First-principles data

## MgCd2Zn3Se6 in No. 25
HSE results
calculated min. direct gap: 2.103 eV

## SbSCl (antimony sulfochloride) in No. 12
rVV10 results
remark: without LO-TO splitting
top zone-centre optical mode: 295 1/cm